DFT-r2SCAN predicts that monoclinic EuCu2Al (space group C2/m, no. 12) has a DOS near EF (about ±0.4 eV) of 1.527 states/eV per atom, a spin polarization ratio near the Fermi energy of 71.86 % and a maximum site-projected spin moment of 6.828 Bohr magnetons.